r2SCAN-L predicts that Hf substituting for Ti in TiNbCo6 (space group Fm-3m) (1 in 4) (remark: doubtful: it includes the strain energy of another functional's geometry) has a substitution energy of 0.1 eV.
DFT (r2SCAN) gives Se substituting for Bi (14-fold site) in Sr8Bi4OF2 (space group I4/mmm) (1 in 8) (remark: doubtful) a substitution energy of -0.6 eV.
DFT (r2SCAN) predicts that Bi substituting for Sb (site 3 of 3) in Sr2Pd3CuSb4 (space group P-4m2) (1 in 16) has a substitution energy of 0.5 eV.
hybrid DFT (HSE06) predicts that Te substituting for P in BaSrAg2P2 (space group P-3m1) (1 in 8) (remark: doubtful: it includes the strain energy of another functional's geometry) has a substitution energy of 0.1 eV.
hybrid DFT (HSE06) gives Sb substituting for As in AlAs (space group P42/mnm) (1 in 16) (remark: doubtful: it includes the strain energy of another functional's geometry) a substitution energy of 0.9 eV.
hybrid DFT (HSE06) predicts that a K substitutional on Sr (K<sub>Sr</sub>) in tetragonal SrPtAs (space group I4<sub>1</sub>md) (substituted fraction x = 1/10) (remark: doubtful: it includes the strain energy of another functional's geometry) has a substitution energy of 2.3 eV.
DFT-PBEsol predicts that a Hf substitutional on Mn (Hf<sub>Mn</sub>) in tetragonal MnGaGe (space group P4/nmm) (substituted fraction x = 1/8) has a substitution energy of 0.1 eV.
GAM gives an Al substitutional on Ga (Al<sub>Ga</sub>) (13-fold site) in rhombohedral BaPtPd<sub>2</sub>Ga<sub>4</sub> (space group R-3m) (substituted fraction x = 1/16) (remark: doubtful: it includes the strain energy of another functional's geometry) a substitution energy of 0.1 eV.
DFT (r2SCAN) gives Sn substituting for In (next to 11 Au and 1 In) in Au8In3 (space group C2/m) (1 in 9) a substitution energy of 0.6 eV.
OFR2 predicts that an O substitutional on N (O<sub>N</sub>) (site 2 of 4) in orthorhombic InGa<sub>3</sub>Al<sub>2</sub>N<sub>6</sub> (space group Pmm2) (substituted fraction x = 1/12) has a substitution energy of -1.1 eV.
DFT (r2SCAN) gives a Ga substitutional on Al (Ga<sub>Al</sub>) in tetragonal Sc<sub>2</sub>ZnAl<sub>2</sub> (space group P4/mbm) (substituted fraction x = 1/16) a substitution energy of -0.4 eV.
DFT-PBEsol predicts that Ta substituting for V in alpha-TeVO4 (space group P21/c) (1 in 8) has a substitution energy of -1.1 eV.
PET-MAD-S 1.6 (machine-learned potential) gives Zn substituting for In (12-fold site) in YAgIn5 (space group P4/mmm) (1 in 20) a substitution energy of 0.2 eV.
hybrid DFT (HSE06) predicts that Na substituting for Ca in Ca2CuO3 (space group Immm) (1 in 10) has a substitution energy of 2.9 eV.
hybrid DFT (HSE06) predicts that Ca substituting for Y in YCuO3 (space group Pnma) (1 in 8) (remark: doubtful: it includes the strain energy of another functional's geometry) has a substitution energy of 7.7 eV.
GAM predicts that a Hg substitutional on Zn (Hg<sub>Zn</sub>) in tetragonal Ni<sub>2</sub>AuZn (space group P4/mmm) (substituted fraction x = 1/8) (remark: doubtful: it includes the strain energy of another functional's geometry) has a substitution energy of 1.5 eV.